When CdSnO3 (cadmium metastannate) (C2/m, #12) ((010)-plane biaxial strain: -2%) is calculated with DFT (PBE), the d_max from Cd to its first coordination shell is 2.221 Å and the strain along the (010) plane normal is 1.349 %.

We ran rev-vdW-DF2 on Mg2CdSn5Se8 (Pm, #6) ((001)-plane biaxial strain: +2.4%) and found that its d_max from Cd to its first coordination shell is 2.760 Å and its strain along the (001) plane normal is -1.316 %.

We ran DFT (PBEsol) on CdHg2Te3 (Imm2, #44) ((001)-plane biaxial strain: -1.2%) and found that its d_max from Cd to its first coordination shell is 2.809 Å and its strain along the (001) plane normal is 1.659 %.

When ordered Mg0.25Cd0.5Zn0.25Se (Amm2, #38) (-3.6% [100] uniaxial strain) is calculated with DFT (PBEsol), the d_max from Cd to its first coordination shell is 2.643 Å and the average lateral strain is 1.211 %.

When Cd2HgS3 (Imm2) (-0.75% biaxial strain in the (001) plane) is calculated with DFT (PBEsol), the d_max from Cd to its first coordination shell is 2.520 Å and the strain along the (001) plane normal is 1.115 %.

When Ag5CdSn2 (Pmm2, #25) (+1% [100] uniaxial strain) is calculated with DFT (PBEsol), the d_max from Cd to its first coordination shell is 3.128 Å and the average lateral strain is -0.440 %.